Computed values

## cubic V6IrAu [Pm-3], neutral Ir-on-Au antisite (Ir_{Au}), 32-atom cell
r2SCAN+rVV10+SOC results
N(E) within ~0.4 eV of E_F: 0.932 states/eV per atom

## α-Sr2VO4 [I4/mmm]
r²SCAN results
N(E) within ~0.4 eV of E_F: 0.265 states/eV per atom
spin polarisation in the vicinity of the Fermi level: 94.84 %
maximum site-projected spin moment: 0.858 Bohr magnetons

## rhombohedral Mo2AlC [R3m], B substitutional on C (B_{C}), 14.3% B
DFT-LDA results
N(E) within ~0.4 eV of E_F: 0.558 states/eV per atom

## hexagonal Ta2NbN3 [P63/mmc], neutral O interstitial defect (O_{i}), 48-atom cell
GGA-PBEsol results
N(E) within ~0.4 eV of E_F: 0.276 states/eV per atom

## cubic FeNi2O4 [Fd-3m]
r²SCAN results
remark: doubtful: two programs disagree under PBEsol
N(E) within ~0.4 eV of E_F: 0.460 states/eV per atom

## monoclinic ScFe5Ga7 [Cm], neutral vacancy on the Fe sublattice (V_{Fe}) (next to 3 Fe and 7 Ga), 26-atom cell
GGA-PBEsol results
N(E) within ~0.4 eV of E_F: 0.640 states/eV per atom
spin polarisation in the vicinity of the Fermi level: -16.21 %
M_tot per cell: 14.36 Bohr magnetons
maximum site-projected spin moment: 2.093 Bohr magnetons

## cubic Cu3SbS4 [P-43m], Ge substitutional on Sb (Ge_{Sb}), 1 in 4
r²SCAN results
N(E) within ~0.4 eV of E_F: 0.369 states/eV per atom

## rhombohedral Mg8LaSb6 [R-3]
SCAN+rVV10 results
N(E) within ~0.4 eV of E_F: 0.205 states/eV per atom

## rhombohedral SrCa2Zn9 [R-3m]
r²SCAN results
N(E) within ~0.4 eV of E_F: 0.378 states/eV per atom

## LTO La2NiO4, P substitutional on O (P_{O}) (next to 2 Ni), 12.5% P
MGGAC results
N(E) within ~0.4 eV of E_F: 0.205 states/eV per atom
spin polarisation in the vicinity of the Fermi level: -52.63 %
M_tot per cell: 3.502 Bohr magnetons
maximum site-projected spin moment: 1.395 Bohr magnetons

## tetragonal Y5Te [P4/mmm]
optB88-vdW results
N(E) within ~0.4 eV of E_F: 1.376 states/eV per atom

## CsCl-type TiRu, Li substitutional on Ti (Li_{Ti}), 1 in 16
r2SCAN+rVV10 results
N(E) within ~0.4 eV of E_F: 0.301 states/eV per atom

## orthorhombic Ca6AgGa5 [Cmmm]
HSE results
N(E) within ~0.4 eV of E_F: 0.407 states/eV per atom

## tetragonal RuNiGe4 [I4/mcm], Ga substitutional on Ge (Ga_{Ge}), 12.5% Ga
DFT-LDA results
N(E) within ~0.4 eV of E_F: 0.404 states/eV per atom

## AgGa6 [P4/mmm]
r2SCAN+SOC results
N(E) within ~0.4 eV of E_F: 0.343 states/eV per atom

## SrFe2NAs [Cmcm], Ni substituting for As, 1 in 6
r2SCAN+rVV10 results
N(E) within ~0.4 eV of E_F: 0.558 states/eV per atom
spin polarisation in the vicinity of the Fermi level: -24.23 %
M_tot per cell: 38.97 Bohr magnetons
maximum site-projected spin moment: 2.973 Bohr magnetons

## Ta2WSnS8 [P1], N substituting for S (site 4 of 8), 1 in 16
optB88-vdW results
N(E) within ~0.4 eV of E_F: 0.330 states/eV per atom

## tetragonal CaMg4Sn3 [P4/mmm]
MS-PBEl results
N(E) within ~0.4 eV of E_F: 0.240 states/eV per atom

## rhombohedral Ti2V11 [R-3m], neutral vacancy on the Ti sublattice (v_{Ti}), 52-atom cell
r2SCAN+rVV10 results
N(E) within ~0.4 eV of E_F: 1.252 states/eV per atom

## orthorhombic LaPd [Pnma], Zr substitutional on La (Zr_{La}), 6.25% Zr
GGA-PBEsol results
N(E) within ~0.4 eV of E_F: 0.756 states/eV per atom

## hexagonal Ca2PdCuP2 [P-6m2], Pt substitutional on Pd (Pt_{Pd}), 1 in 4
r²SCAN results
remark: doubtful
N(E) within ~0.4 eV of E_F: 0.251 states/eV per atom

## cubic Cr23C6 [Fm-3m], Mg substitutional on Cr (Mg_{Cr}) (4-fold site), 1 in 23
HISS results
N(E) within ~0.4 eV of E_F: 0.542 states/eV per atom

## hexagonal Sr4Zn2AlSi5 [P-6m2], Hg substitutional on Zn (Hg_{Zn}), 1 in 6
HSE results
remark: doubtful: the cells may differ in a second way, such as a distortion that only some of them made, so their differences needn't come from the stated change
N(E) within ~0.4 eV of E_F: 0.280 states/eV per atom

## tetragonal SrCo2C2 [I4/mmm]
HSE results
N(E) within ~0.4 eV of E_F: 0.164 states/eV per atom